Calculated properties

When layered hexagonal (held flat) Zn0.67Mg0.33O with Si on 4.17% of the cation sites and compensating vacancies on 4.17% of the cation sites (stress-free, one quasi-random Zn28Mg16Si2O48 cell) is calculated with DFT (LDA) (remark: not checked against measurements), the energy relative to the wurtzite phase is 26.8 meV per formula unit. When Ca-Sn co-doped h-BN-like AlN (8.33% Ca, 8.33% Sn of cation sites), constrained to be planar (no applied stress, one SQS realization with cell contents Al40Ca4Sn4N48) is calculated with DFT (PBEsol) (remark: not checked against measurements), the energy relative to the wurtzite phase is 203.4 meV per formula unit. We ran r2SCAN+rVV10 on zinc blende GaN with As on 2.08% of the anion sites (Ga48N47As cell at its equilibrium lattice parameters) (remark: not checked against measurements) and found that its energy relative to the wurtzite phase is 10.6 meV per formula unit. When zb-Zn0.67Mg0.33O:Ca with Ca on 8.33% of cation sites (no applied stress, one SQS realization with cell contents Zn28Mg16Ca4O48) is calculated with r2SCAN+rVV10 (remark: not checked against measurements), the energy relative to the wurtzite phase is 31.6 meV per formula unit. When zb-AlN:Be,Sn with Be on 16.7% and Sn on 16.7% of cation sites (no applied stress, one SQS realization with cell contents Al32Be8Sn8N48) is calculated with HSE06 on r2SCAN+rVV10 geometries (remark: not checked against measurements), the energy relative to the wurtzite phase is 12.8 meV per formula unit. When Zn-Ti co-doped h-BN-like Al0.67Sc0.33N (8.33% Zn, 8.33% Ti of cation sites), constrained to be planar (no applied stress, one SQS realization with cell contents Al24Sc16Ti4Zn4N48) is calculated with HSE06 on r2SCAN+rVV10 geometries (remark: not checked against measurements), the energy relative to the wurtzite phase is 43.5 meV per formula unit. When (Ca, Ti)-codoped Al0.67Sc0.33N in the rocksalt structure (2.08% and 2.08% of cation sites, respectively) (no applied stress, one SQS realization with cell contents Al30Sc16TiCaN48) is calculated with r2SCAN+rVV10 (remark: this method missed its lab check), the energy relative to the wurtzite phase is 102.8 meV per formula unit. We ran r2SCAN+rVV10 on Ca-Si co-doped h-BN-like Al0.75Sc0.25N (2.08% Ca, 2.08% Si of cation sites), constrained to be planar (no applied stress, one SQS realization with cell contents Al34Sc12SiCaN48) (remark: not checked against measurements) and found that its energy relative to the wurtzite phase is 124.9 meV per formula unit. We ran DFT (r2SCAN) on layered hexagonal Zn0.67Mg0.33O with its layers held flat and S on 8.33% of the anion sites (no applied stress, one SQS realization with cell contents Zn32Mg16O44S4) (remark: not checked against measurements) and found that its energy relative to the wurtzite phase is 104.2 meV per formula unit. When layered hexagonal (held flat) AlN with Mg on 4.17% of the cation sites and Ge on 4.17% of the cation sites (stress-free, one quasi-random Al44Mg2Ge2N48 cell) is calculated with DFT (r2SCAN) (remark: not checked against measurements), the energy relative to the wurtzite phase is 238.0 meV per formula unit. When rock salt GaN with Ca on 12.5% of the cation sites and Sn on 12.5% of the cation sites (stress-free, one quasi-random Ga36Ca6Sn6N48 cell) is calculated with HSE06 on r2SCAN+rVV10 geometries (remark: the same calculation in r2SCAN+rVV10 missed its lab check), the energy relative to the wurtzite phase is 624.5 meV per formula unit. We ran HSE06 on r2SCAN+rVV10 geometries on Y-doped rocksalt AlN with 16.7% of the cation sites substituted (no applied stress, one SQS realization with cell contents Al40Y8N48) (remark: the same calculation in r2SCAN+rVV10 missed its lab check) and found that its energy relative to the wurtzite phase is 415.9 meV per formula unit.